Simulation summary

Li2Co3F8 (space group C2/m, no. 12) | r²SCAN+U shifted to the HSE06 gap | refractive index at 589 nm for light polarized almost perpendicular to the bc plane 1.47 | index of refraction at 589 nm for light polarized 5° from the c-axis 1.50 | refractive index along the b axis at 589 nm 1.50
CsMo2O2(PO4)(P2O7) (space group P2/c) | r²SCAN+U | magnetic moment 0.00 μB per atom